First-principles data

Formula; System; Functional; Remark; Result
bare Cu(111); "reaction Ru(EtCp)2 → C14H17Ru* + H* (by C-H scission; Ru(EtCp)2 = bis(ethylcyclopentadienyl)ruthenium) at a full inhibitor layer of pivalic acid (bound by tBuCOOH → C5H9O2* + ½ H2; 3.4 per nm²), 1.48 nm² cell, gas at 10 Pa"; transition-state theory on r²SCAN+rVV10; "not checked against measurements; an unconfirmed saddle; assumes that the H is carried off; the inhibitors move aside, over an unknown barrier; with estimated vibrations"; "log10 of the net turnover frequency in s⁻¹ at 150 °C, neglecting competing reactions -16.7; log10 of the net turnover frequency in s⁻¹ at 250 °C, neglecting competing reactions -13.7; log10 of the net turnover frequency in s⁻¹ at 350 °C, neglecting competing reactions -11.5"
bare Ru(0001); "reaction Ru(PhEt)(Et-chd) → Ru(PhEt)* + Et-chd* (Ru(PhEt)(Et-chd) = (1-ethyl-1,4-cyclohexadiene)(ethylbenzene)ruthenium) at a full inhibitor layer of butanal (bound by butanal → C4H7O* + ½ H2; 3.8 per nm²), 1.57 nm² cell, gas at 10 Pa"; transition-state theory on rev-vdW-DF2//r²SCAN+rVV10; "not checked against measurements; a surface atom is drawn up, over an unknown barrier; from a constrained structure, not a true saddle; its electronic state is in doubt; the final products' energy is unknown; the inhibitors move aside, over an unknown barrier; with estimated vibrations"; "log10 of the net turnover frequency in s⁻¹ at 150 °C, neglecting competing reactions -57.2; log10 of the net turnover frequency in s⁻¹ at 250 °C, neglecting competing reactions -46.3; log10 of the net turnover frequency in s⁻¹ at 350 °C, neglecting competing reactions -38.9"
a-Al₂O₃ (7.2 OH/nm²); "reaction O-H* + Mo(NMe2)4 → O-Mo(NMe2)3* + HNMe2 (Mo(NMe2)4 = tetrakis(dimethylamido)molybdenum) at a full inhibitor layer of aniline (bound by aniline + OH* → C6H6N* + H2O; 4.5 per nm²), less one molecule per cell,, cell footprint 1.11 nm², gas pressure set to 10 Pa"; transition-state theory on optB88-vdW//r²SCAN+rVV10; "not checked against measurements; from a constrained structure, not a true saddle; one patch of a glass that a learned potential made; the final products' energy is unknown; the slab has a lower form; with estimated vibrations"; "log10 of the net turnover frequency in s⁻¹ at 150 °C, neglecting competing reactions -56.8; log10 of the net turnover frequency in s⁻¹ at 250 °C, neglecting competing reactions -46.9; log10 of the net turnover frequency in s⁻¹ at 350 °C, neglecting competing reactions -40.3"
a-HfO₂ (6.7 OH/nm²); reaction O-H* + Ru(EtCp)(NC4H4) → O-Ru(NC4H4)* + EtCpH (Ru(EtCp)(NC4H4) = (ethylcyclopentadienyl)(pyrrolyl)ruthenium), cell footprint 1.19 nm², gas pressure set to 10 Pa; transition-state theory on optB88-vdW//r²SCAN+rVV10; "r2SCAN+rVV10 missed its lab check on sticking probabilities; one patch of a glass that a learned potential made; with estimated vibrations"; "log10 of the net turnover frequency in s⁻¹ at 150 °C, neglecting competing reactions -14.0; log10 of the net turnover frequency in s⁻¹ at 250 °C, neglecting competing reactions -8.7; log10 of the net turnover frequency in s⁻¹ at 350 °C, neglecting competing reactions -5.5; log10 of the net turnover frequency in s⁻¹ at 450 °C, neglecting competing reactions -4.6"
a-TiO₂ (4.1 OH/nm²); "reaction [C2H3O2]* + TiCl4 → Cl* + [C2H3O2]TiCl3* at a full inhibitor layer of acetic acid (bound by AcOH + OH* → C2H3O2* + H2O; 4.1 per nm²), less one molecule per cell,, cell footprint 1.46 nm², gas pressure set to 10 Pa"; transition-state theory on optB88-vdW//r²SCAN+rVV10; "not checked against measurements; one patch of a glass that a learned potential made; the product can fall back, so it assumes a further step that takes 1 s; with estimated vibrations"; "log10 of the net turnover frequency in s⁻¹ at 150 °C, neglecting competing reactions -3.7; log10 of the net turnover frequency in s⁻¹ at 250 °C, neglecting competing reactions -5.3; log10 of the net turnover frequency in s⁻¹ at 350 °C, neglecting competing reactions -6.6"
a-SiO₂ (4.1 OH/nm²); "reaction O-H* + HfCp(NMe2)3 → O-Hf(C5H5)(NMe2)2* + HNMe2 (HfCp(NMe2)3 = (cyclopentadienyl)tris(dimethylamido)hafnium) at a full inhibitor layer of 2,2,6,6-tetramethyl-3,5-heptanedione (enol) (bound by Hthd + OH* → C11H19O2* + H2O; 1.4 per nm²), cell footprint 1.45 nm², gas pressure set to 10 Pa"; transition-state theory on rev-vdW-DF2//r²SCAN+rVV10; "not checked against measurements; one patch of a glass that a learned potential made; the reference layer relaxed to a lower form; the slab has a lower form; with estimated vibrations"; "log10 of the net turnover frequency in s⁻¹ at 150 °C, neglecting competing reactions -14.9; log10 of the net turnover frequency in s⁻¹ at 250 °C, neglecting competing reactions -13.1; log10 of the net turnover frequency in s⁻¹ at 350 °C, neglecting competing reactions -11.9"
amorphous Ta₂O₅ with an OH density of 4.7 per nm², holding the product of O-H* + MoF₆ → O-MoF₅* + HF; reaction MoF5* + H2 → MoHF4* + HF, cell footprint 1.27 nm², gas pressure set to 10 Pa; transition-state theory on r²SCAN+rVV10; "not checked against measurements; a lower path may exist; one patch of a glass that a learned potential made; the precursor's own reaction is doubtful; the slab has a lower form"; "log10 of the net turnover frequency in s⁻¹ at 150 °C, neglecting competing reactions -14.2; log10 of the net turnover frequency in s⁻¹ at 250 °C, neglecting competing reactions -11.1; log10 of the net turnover frequency in s⁻¹ at 350 °C, neglecting competing reactions -9.0; log10 of the net turnover frequency in s⁻¹ at 450 °C, neglecting competing reactions -7.5"
hydroxylated monoclinic ZrO2(-111), with 4.5 bridging OH per nm², carrying the product of Mo(CO)6 → Mo(CO)5* + CO; reaction Mo(CO)5* + H2 → Mo(CO)5(H2) (which leaves the surface), cell footprint 1.33 nm², gas pressure set to 10 Pa; transition-state theory on HSE06-D3(BJ)//r²SCAN+rVV10; not checked against measurements; "log10 of the net turnover frequency in s⁻¹ at 150 °C, neglecting competing reactions -7.6; log10 of the net turnover frequency in s⁻¹ at 250 °C, neglecting competing reactions -5.3; log10 of the net turnover frequency in s⁻¹ at 350 °C, neglecting competing reactions -3.9; log10 of the net turnover frequency in s⁻¹ at 450 °C, neglecting competing reactions -2.9"
a-Si₃N₄ slab terminated by NH₂ (4.3 nm⁻²) and NH (4.3 nm⁻²); "reaction RuO4 → RuO4* (in which the surface's Si-N bond parts) at a full inhibitor layer of acetylacetone (enol) (bound by Hacac + NH2* → C5H7O2* + NH3; 3.4 per nm²), cell footprint 1.16 nm², gas pressure set to 10 Pa"; transition-state theory on r²SCAN+rVV10; "not checked against measurements; from a constrained structure, not a true saddle; its edge-sharing tetrahedra may be unusually reactive; one patch of a glass that a learned potential made; the final products' energy is unknown; the slab has a lower form; with estimated vibrations"; "log10 of the net turnover frequency in s⁻¹ at 150 °C, neglecting competing reactions -27.5; log10 of the net turnover frequency in s⁻¹ at 250 °C, neglecting competing reactions -22.1; log10 of the net turnover frequency in s⁻¹ at 350 °C, neglecting competing reactions -18.4"
clean C54-TiSi₂(001) surface; "reaction [C4H7O]* + Hf(NMe2)4 → NMe2* + [C4H7O]Hf(NMe2)3* (Hf(NMe2)4 = tetrakis(dimethylamido)hafnium) at a full inhibitor layer of butanal (bound by butanal → C4H7O* + H*; 3.8 per nm²), less one molecule per cell,, cell footprint 1.57 nm², gas pressure set to 10 Pa"; transition-state theory on optB88-vdW//r²SCAN+rVV10; "not checked against measurements; an unconfirmed saddle; the product can fall back, so it assumes a further step that takes 1 s; the slab has a lower form; with estimated vibrations"; "log10 of the net turnover frequency in s⁻¹ at 150 °C, neglecting competing reactions -13.8; log10 of the net turnover frequency in s⁻¹ at 250 °C, neglecting competing reactions -14.3; log10 of the net turnover frequency in s⁻¹ at 350 °C, neglecting competing reactions -15.0"
bare tungsten(110); "reaction Hf(NEtMe)4 → Hf(NEtMe)3* + NEtMe* (Hf(NEtMe)4 = tetrakis(ethylmethylamido)hafnium) at a full inhibitor layer of acetylacetone (enol) (bound by Hacac → C5H7O2* + ½ H2; 2.7 per nm²), cell footprint 1.48 nm², gas pressure set to 10 Pa"; transition-state theory on r²SCAN+rVV10; "not checked against measurements; from a constrained structure, not a true saddle; the final products' energy is unknown; with estimated vibrations"; "log10 of the net turnover frequency in s⁻¹ at 150 °C, neglecting competing reactions -73.4; log10 of the net turnover frequency in s⁻¹ at 250 °C, neglecting competing reactions -60.7; log10 of the net turnover frequency in s⁻¹ at 350 °C, neglecting competing reactions -52.1"
AlN(0001), with NH2 on three in four of the top Al atoms and NH3 on the rest, carrying the product of Mo(CO)6 → Mo(CO)5* + CO; reaction Mo(CO)5* + H2 → Mo(CO)5(H2) (which leaves the surface), 1.00 nm² cell, gas at 10 Pa; transition-state theory on HSE06-D3(BJ)//r²SCAN+rVV10; "not checked against measurements; the polar slab has an unscreened field"; "log10 of the net turnover frequency in s⁻¹ at 150 °C, neglecting competing reactions -6.7; log10 of the net turnover frequency in s⁻¹ at 250 °C, neglecting competing reactions -4.6; log10 of the net turnover frequency in s⁻¹ at 350 °C, neglecting competing reactions -3.1; log10 of the net turnover frequency in s⁻¹ at 450 °C, neglecting competing reactions -2.0"
bare TiN(100); reaction thiophene → C4H3S* + H* (by C-H scission, on the surface's metal atoms), 1.16 nm² cell, gas at 10 Pa; transition-state theory on optB88-vdW//r²SCAN+rVV10; "r2SCAN+rVV10 missed its lab check on sticking probabilities; assumes that the H is carried off"; "log10 of the net turnover frequency in s⁻¹ at 150 °C, neglecting competing reactions -6.0; log10 of the net turnover frequency in s⁻¹ at 250 °C, neglecting competing reactions -4.7; log10 of the net turnover frequency in s⁻¹ at 350 °C, neglecting competing reactions -3.8; log10 of the net turnover frequency in s⁻¹ at 450 °C, neglecting competing reactions -3.1"
disordered RuO₂/Ru(0001) with 3.8 OH nm⁻², a stand-in for ruthenium's native oxide; reaction Ru(tmm)(CO)3 → Ru(tmm)(CO)2* + CO (Ru(tmm)(CO)3 = tricarbonyl(trimethylenemethane)ruthenium), cell footprint 1.57 nm², gas pressure set to 10 Pa; transition-state theory on r²SCAN+rVV10; "this method missed its lab check on sticking probabilities; includes a change of the surface's moments; one patch of a glass that a learned potential made; other bonds change too; the adsorbed molecule has a nearly broken bond; the adsorbed product is no minimum; with estimated vibrations"; "log10 of the net turnover frequency in s⁻¹ at 150 °C, neglecting competing reactions -5.3; log10 of the net turnover frequency in s⁻¹ at 250 °C, neglecting competing reactions -4.6; log10 of the net turnover frequency in s⁻¹ at 350 °C, neglecting competing reactions -4.0; log10 of the net turnover frequency in s⁻¹ at 450 °C, neglecting competing reactions -3.6"
amorphous WO₃ with an OH density of 4.1 nm⁻², as a model of native W oxide; reaction O-H* + Hf(MeCp)2Me2 → O-Hf(MeCp)2Me* + CH4 (Hf(MeCp)2Me2 = dimethylbis(methylcyclopentadienyl)hafnium), cell footprint 1.46 nm², gas pressure set to 10 Pa; transition-state theory on r²SCAN+rVV10; "this method missed its lab check on sticking probabilities; one patch of a glass that a learned potential made"; "log10 of the net turnover frequency in s⁻¹ at 150 °C, neglecting competing reactions 4.1; log10 of the net turnover frequency in s⁻¹ at 250 °C, neglecting competing reactions 4.0; log10 of the net turnover frequency in s⁻¹ at 350 °C, neglecting competing reactions 3.6; log10 of the net turnover frequency in s⁻¹ at 450 °C, neglecting competing reactions 2.9"
bare Mo(110); "reaction MoO2Cl2 → MoO2Cl* + Cl* at a full inhibitor layer of butanoic acid (bound by nPrCOOH → C4H7O* + O* + ½ H2; 3.9 per nm²), less one molecule per cell,, 1.54 nm² cell, gas at 10 Pa"; transition-state theory on r²SCAN+rVV10; "not checked against measurements; the product can fall back, so it assumes a further step that takes 1 s; with estimated vibrations"; "log10 of the net turnover frequency in s⁻¹ at 250 °C, neglecting competing reactions -3.8; log10 of the net turnover frequency in s⁻¹ at 400 °C, neglecting competing reactions -3.0; log10 of the net turnover frequency in s⁻¹ at 550 °C, neglecting competing reactions -2.4"
Cu native-oxide surrogate, Cu₂O(100) with 5.6 bridging OH per square nanometer; "reaction [C4H9S]* + Ru(EtCp)2 → EtCp* + [C4H9S]Ru(EtCp) (Ru(EtCp)2 = bis(ethylcyclopentadienyl)ruthenium) at a full inhibitor layer of butanethiol (bound by BuSH + OH* → C4H9S* + H2O; 5.6 per nm²), cell footprint 1.43 nm², gas pressure set to 10 Pa"; transition-state theory on HSE06-D3(BJ)//r²SCAN+rVV10; "not checked against measurements; a surface atom is drawn up, over an unknown barrier; an inhibitor lifts off the surface, over an unknown barrier; crowded by its periodic images; from a constrained structure, not a true saddle; the final products' energy is unknown; with estimated vibrations"; "log10 of the net turnover frequency in s⁻¹ at 150 °C, neglecting competing reactions -75.5; log10 of the net turnover frequency in s⁻¹ at 250 °C, neglecting competing reactions -61.2; log10 of the net turnover frequency in s⁻¹ at 350 °C, neglecting competing reactions -51.4"